Computed values

Crystal & Symmetry & System & Functional & Remark & Result \\
\hline
alpha-Si$_3$N$_4$ & - & S$_{N}$ center (site 4 of 4), substituted fraction x = 1/16 & LAK & - & total spin magnetic moment of the cell 1 μ_B; maximum spin magnetic moment on a single atom 0.087 μ_B \\
ordered Sn$_{0.5}$Ge$_{1.5}$SiN$_4$ & #6 & neutral v$_{N}$ center (site 1 of 8), supercell of 28 atoms & DFT (PBE) & doubtful & total spin magnetic moment of the cell 0.207 μ_B; maximum spin magnetic moment on a single atom 0.036 μ_B \\
CrH$_2$ & #225 & Hf$_{Cr}$ center, substituted fraction x = 1/8 & DFT (PBEsol) & not the ground state; doubtful & total spin magnetic moment of the cell 6.795 μ_B \\
MgCoGeO$_4$ & #74 & Na$_{Mg}$ center, substituted fraction x = 1/4 & DFT (PBE) & doubtful & total spin magnetic moment of the cell 0.000 μ_B; maximum spin magnetic moment on a single atom 2.659 μ_B \\
ordered In$_{0.5}$Al$_{0.5}$P$_{0.5}$As$_{0.5}$ & #6 & neutral v$_{P}$ center (site 1 of 3), supercell of 24 atoms & DFT-LDA & doubtful: the moment doesn't fit the electron count, so bands are partly filled on this k-mesh & total spin magnetic moment of the cell 0.601 μ_B; maximum spin magnetic moment on a single atom 0.127 μ_B \\
ordered Ge$_{1.5}$Si$_{1.5}$N$_4$ & #44 & neutral v$_{Ge}$ center (4-fold site), supercell of 28 atoms & DFT (PBE) & - & total spin magnetic moment of the cell 0.083 μ_B; maximum spin magnetic moment on a single atom 0.011 μ_B \\
NaOH & - & P substituting for O in a sheet, 25% P & revTPSS & - & total spin magnetic moment of the cell 1 μ_B; maximum spin magnetic moment on a single atom 0.383 μ_B \\
SiO2 & I4/mcm & Sb substituting for Si, 1 in 8 & PBE+D3(BJ) & - & total spin magnetic moment of the cell 1 μ_B; maximum spin magnetic moment on a single atom 0.254 μ_B \\